Simulation summary

Formula  Space group  Theory  Remark  Electron effective mass m* [m₀]
ordered Sn0.2Si0.8C  R3m, #160  PBE  -  0.36
TaVO5  P21/m  PBEsol  doubtful  3.19